[HSE06 ΔSCF on r2SCAN+rVV10 geometries] clean monoclinic ZrO2(-111) slab, O atom (bonded to C, and to Zr of the surface) of intact adsorbed HCOOH, adsorbed at a surface density of 0.75 × 10¹⁴ per cm² (remark: its lab check passed, but had no case like this; at best metastable, as a reacted form is lower): binding energy E_b of the oxygen 1s level with respect to the vacuum level of the surface without adsorbates (calibrated to one measured line) = 536.42 eV, O 1s core-level shift with respect to the substrate line = 1.24 eV
[r2SCAN on r2SCAN+rVV10 geometries] 2H-MoSe2 (P63/mmc) with V on 12.5% of the Mo sites (2.0×10²¹ cm⁻³), bulk layered crystal, periodic array of neutral dopants, at the undoped r2SCAN+rVV10 lattice, no spin-orbit coupling (remark: not checked against measurements): Fermi level depth below the valence band maximum (undoped host, rigid-band approximation, same hole concentration) = 0.466 eV, D(E_F) for rigid bands of the pure host at matched hole density = 1.3e+22 per eV per cm³
[r²SCAN] Al adatom on Al/Ta-terminated D022 Al3Ta(112), non-reconstructed surface (remark: this method missed its lab check on pure metals' adatoms; uses lower magnetic states in which it wasn't relaxed): migration barrier along [11-1] = 0.16 eV, sum of formation and migration energies for diffusion along [11-1], stoichiometric composition at 300 °C = 0.83 eV, hopping barrier across [11-1] = 0.44 eV, effective diffusion barrier across [11-1], formation energy plus migration barrier, stoichiometric crystal at 300 °C = 1.11 eV
[scalar-relativistic LDA] isolated Co⁰–Br⁰ atom pair, lowest state found, referenced to the free atoms (remark: not checked against measurements): interaction energy at a separation of 2 Å = -4.080 eV
[HSE] Nb on Al's site in a stack of amorphous Al2O3 between Mo(110) electrodes, 2.4 Å from the electrode's outer plane at interface 1, at a site bonded to 4 O, 8.9×10¹³ per cm² (remark: one site in one model; includes another atom's leaving its site; includes a wider rearrangement of the stack; only its sign was checked against measurements): ΔΦ_B,n (> 0 when the effective work function increases) = -0.08 eV
[harmonic transition-state theory on RPBE//rev-vdW-DF2] reaction AlCpI2* → AlI2* + (Cp)* on Al/Ir-terminated IrAl(110) (remark: further bonds break past the saddle): base-10 logarithm of the forward reaction rate constant in s⁻¹ at 200 °C = 5.9, base-10 logarithm of the forward reaction rate constant in s⁻¹ at 300 °C = 7.2, base-10 logarithm of the forward reaction rate constant in s⁻¹ at 400 °C = 8.1, log10 of the reverse rate constant in s⁻¹ at 300 °C, per site at unit coverages = 6.2, log10 of the reactive sticking probability at 300 °C = 0.0
[r2SCAN+rVV10//rev-vdW-DF2] the reaction BH3* → BH2* + H* on Ru(0001) precovered with 11.8 F per nm², 1.02 nm² cell (remark: the same calculation in rev-vdW-DF2 missed its lab check on clean surfaces' barriers; the barrier may be too high, as the path starts above the reactants' lowest state; any barrier to entering the layer is left out): saddle-point energy with respect to the gaseous reactant = -0.65 eV
[transition-state theory on HSE06-D3(BJ)//r2SCAN+rVV10 with a ωB97M-V cluster correction] Ge(100)-(2×1), with one Cl on each dimer atom, etch step (*Ge)2GeCl2 + Cl2(g) → (*Ge)GeCl3 + *GeCl (Cl2 breaking the Ge-Ge back bond; once the site has reacted with 1 Cl2), 1.28 nm² cell (remark: r2SCAN+rVV10 missed its lab check on barriers; a lower path may exist; includes the strain of a crowded layer): log10 r (r in s⁻¹ per free site) from the gas phase at 1 Torr, 25 °C = -9.0, log10 r (r in s⁻¹ per free site) from the gas phase at 1 Torr, 250 °C = -4.1, log10 r (r in s⁻¹ per free site) from the gas phase at 1 Torr, 600 °C = -1.4, log10 of the first-order rate constant in s⁻¹ for reaction of the adsorbed reactant at 25 °C = -2.8, log10 of the first-order rate constant in s⁻¹ for reaction of the adsorbed reactant at 250 °C = 3.4
[r2SCAN-D4//ωB97X-D3(BJ)] the gas-phase dissociative electron attachment e⁻ + PbF3 → PbF2 + F⁻ (remark: not checked against measurements): 0 K thermochemical threshold energy = -1.57 eV
[transition-state theory on optB88-vdW//r2SCAN+rVV10] wurtzite-structure (B4) CoO(0001) with 5.7 bridging OH per nm², standing in for the native oxide of cobalt, reaction O-H* + Ru(EtCp)2 → O-Ru(EtCp)* + EtCpH (Ru(EtCp)2 = bis(ethylcyclopentadienyl)ruthenium) at a full inhibitor layer of aniline (bound by aniline + OH* → C6H6N* + H2O; 3.6 per nm²), less one molecule per cell,, 10 Pa gas pressure, 1.40 nm² cell (remark: not checked against measurements; the reference layer relaxed to a lower form; this method nearly closes the oxide's gap; with estimated vibrations): log10 of the rate constant from the adsorbed state in s⁻¹ at 250 °C = -16.4
[LAK on r2SCAN geometries] amorphous In-Ga-Zn-O (In:Ga:Zn = 1:1:2), Zn atom (bonded to 4 O at 1.92 to 2.04 Å), quenched structure 1, no defects (remark: such values missed their lab check; a learned potential made the glass): ⁶⁷Zn quadrupole coupling C_Q (eQV_zz/h) = -15.6 MHz
[r2SCAN+rVV10//rev-vdW-DF2] C2H2 on Zn/Rh(111) at an Zn precoverage of 15.9 atoms/nm², cell cross-section 1.01 nm^2 (remark: the same calculation in rev-vdW-DF2 missed its lab check on clean surfaces; the slab's lower magnetic state isn't used): E_ads (negative if bound) = -0.94 eV, shift in adsorption energy vs. the clean surface (positive if weaker) = 2.21 eV
[transition-state theory on rev-vdW-DF2//r2SCAN+rVV10] non-crystalline SiO2 with 4.1 surface OH groups per square nanometer, reaction OH* + ethanedithiol → C2H5S2* + H2O (ethanedithiol = 1,2-ethanedithiol), 10 Pa gas pressure, 1.45 nm² cell (remark: this method missed its lab check on sticking probabilities; one patch of a glass that a learned potential made; the slab has a lower form): Arrhenius parameter E_a for the rate constant from the adsorbed state at 250 °C = 1.60 eV, log10 of the rate constant from the adsorbed state in s⁻¹ at 250 °C = -5.1, log10 of the backward rate constant (s⁻¹) at 250 °C = 2.1, log10 of the reactive sticking probability at 250 °C = -14.2
[PBE0-D3(BJ)] gaseous Pt(guan)2, guan: N,N'-diisopropyl-2-dimethylamidoguanidinato: d_min(Pt-N), central atom to ligand = 2.052 angstrom, longest Pt-N bond length, centre to ligand = 2.062 angstrom, intrinsic atomic orbital (IAO) charge of the central Pt atom = 0.60 e, net atomic charge of the central platinum atom by Bader partitioning = 0.68 e
[rev-vdW-DF2//r2SCAN+rVV10] non-crystalline RuO2 skin on Ru(0001) carrying 3.8 OH groups per nm² (native oxide of ruthenium, modelled), reaction pyridine → C5H5N* (in which its C bonds to the surface's O), simulation cell cross-section 1.57 nm² (remark: r2SCAN+rVV10 missed its lab check on barriers; a higher saddle may lie on the way; its electronic state is in doubt; one patch of a glass that a learned potential made): apparent activation energy relative to the separated reactants = 0.56 eV
[PBE0-D3(BJ)//ωB97X-D3(BJ)] Br⁻ + Re channel in DEA to gaseous ReBr (remark: not checked against measurements; a ground state's spin is unsure): 0 K thermochemical threshold energy = -0.37 eV